C15 ScAl2 in Fd-3m, +4.5% biaxial strain in the (001) plane; DFT-LDA; density of states within about 0.2 eV of the Fermi level 0.637 states/eV per atom; energy relative to the unstrained cell 44.49 meV/atom; mean in-plane stress, positive in tension 8.389 GPa
MnPTe3, sheet, +1.5% biaxial strain in its plane; DFT-LDA; density of states within about 0.2 eV of the Fermi level 0.898 states/eV per atom; spin polarisation near the Fermi level -51.86 %; largest spin moment on one atom 1.611 μB; mean in-plane stress, positive in tension 1.218 N/m
NiAs-type molybdenum mononitride, -0.5% biaxial strain in the (0001) plane; DFT (PBEsol); density of states within about 0.2 eV of the Fermi level 0.456 states/eV per atom; mean Fermi velocity 7.105 10⁵ m/s; energy relative to the unstrained cell 1.103 meV/atom; mean in-plane stress, positive in tension -3.471 GPa
HfZrSe$_{2}$Te$_{2}$, nanosheet, +1.5% uniaxial strain along a shortest lattice vector; DFT (PBE) (remark: doubtful); density of states within about 0.2 eV of the Fermi level 0.121 states/eV per atom